Crystal, Space group, Theory, Result
C14 Cl10, P-1, r²SCAN+rVV10, energy above the convex hull 159 meV atom⁻¹; cohesive energy per atom 5.05 eV atom⁻¹; crystal density 2.17 g/cm³
Au1 Cl2 S2 Se4, P-1, r²SCAN+rVV10, ⟨q_Bader⟩(Au) 0.45 e; ⟨q_Bader⟩(Se) 0.24 e; ⟨q_Bader⟩(S) -0.20 e; ⟨q_Bader⟩(Cl) -0.50 e
Ni3 Y2, Fdd2, r2SCAN, bare intraband plasma frequency ħω_p 1.98 eV; lowest bare plasma energy over all polarisations 1.74 eV; lowest plasmon energy 8.63 eV; localised surface plasmon Q factor (−ε1/ε2) for 633 nm light 0.18; solar absorptance αs (opaque) 40 %; visible transmittance T_vis at a film thickness of 10 nm 23 %
SrMgPt2Ge2, P-3m1, r2SCAN, product of resistivity and electron mean free path along the least favourable axis 70.2 ×10⁻¹⁶ Ω m²
Ti5Pd4Zn, Pmmm, r2SCAN, 3d-projected local density of states at the Fermi level per eV per titanium atom 1.11; 4d-projected local density of states at the Fermi level per eV per palladium atom 0.26; 3d-projected local density of states at the Fermi level per eV per zinc atom 0.019
B6 Rh12 Sr1, R-3m, r2SCAN, unsigned quadrupole coupling constant (QCC) of B 0.562 MHz; highest ν_NQR(B) 0.307 MHz
Sc2RhSn6, Cmmm, r2SCAN, number of 5p electrons per tin atom in filled states 2.7; centre of gravity of the occupied Sn 5p states with respect to the Fermi energy -3.20 eV
Bi1 H3 Pu3, Pm-3n, r2SCAN, mean atomic volume 18.5 A^3/atom
Cu2Fe3P6TeO24, P1, r²SCAN+U, first-neighbor distance r(P–O) 1.48 angstrom; first-neighbor distance r(Fe–O) 1.90 angstrom; first-neighbor distance r(Te–O) 1.90 angstrom; first-neighbor distance r(Cu–O) 1.91 angstrom
Ca3 N2 Sn2, I4/mmm, r2SCAN, wavelength at the reflectance minimum 530 nm; reflectance at the dip minimum 31 %
beta-MgPd3, Pm-3m, r2SCAN, principal component of the electric field gradient at the magnesium site 0.00 ×10²¹ V/m²; principal component of the electric field gradient at the palladium site -4.35 ×10²¹ V/m²; Pd-site field-gradient asymmetry parameter 0.00; unsigned quadrupole coupling constant (QCC) of Pd 69.4 MHz; highest ν_NQR(Pd) 20.8 MHz
Mn2 Na2 S6 Sn1, C2/m, r2SCAN, ⟨q_Bader⟩(Na) 0.86 e; ⟨q_Bader⟩(Mn) 1.36 e; ⟨q_Bader⟩(Sn) 1.73 e; ⟨q_Bader⟩(S) -1.03 e